DFT results

Q: What does DFT-HSE06 give for substitutional Li on the In site (LiIn) in copper indium telluride (space group I-42d) (1-in-8 replacement)?
A: The calculated maximum gap around the Fermi energy is 1.040 eV and the calculated energy gap between occupied and unoccupied states is 0.000 eV.
As measured, undoped CuInTe2 (chalcopyrite, I-42d) has a band gap of 0.96 eV (300 K).

Task: estimate the EV93 result for Zr3NiO (space group Cmcm).
Answer: N(E) within ~0.4 eV of EF 0.712 states/eV per atom

Task: estimate the DFT-PBEsol result for substitutional P on the Te site (PTe) in NaCl-type gallium telluride (1-in-16 replacement).
Answer: N(E) within ~0.4 eV of EF 0.362 states/eV per atom

Task: estimate the SevenNet-l3i5+D3(BJ) (machine-learned potential) result for a neutral vacant C site (VC) (next to 2 Si and 2 Ti) in TiSi4C5 (space group Imm2) (50-atom cell, chemical potentials of the pure elements).
Answer: E_f 2.08 eV

Task: estimate the DFT-PBEsol result for the (100) surface of MgRuGa (space group Amm2) (6.3 Å film).
Answer: N(E) within ~0.2 eV of EF 0.878 states/eV per atom

Task: estimate the DFT (LDA) result for a (10-10)-oriented Ca6NiSb2 surface (space group P-62m) (7.1 Å thick film).
Answer: work function 3.02 eV

Task: estimate the DFT-r2SCAN result for Ru2RhAl3 (space group P-3m1).
Answer: N(E) within ~0.4 eV of EF 0.529 states/eV per atom

Q: What does HSEsol give for tetragonal SrHfO3 (space group I4/mcm)?
A: The calculated maximum gap around the Fermi energy is 5.527 eV and the calculated energy gap between occupied and unoccupied states is 5.527 eV.
In the lab, SrHfO3 (cubic perovskite, Pm-3m) shows a band gap of 6.1 eV.